monoclinic ordered In0.4Al0.6N [P21]
functional: DFT (r2SCAN)
cell volume per atom: 12 A^3/atom

tetragonal FeSnSe3 [I-4m2]
functional: r²SCAN+rVV10
cell volume per atom: 24 A^3/atom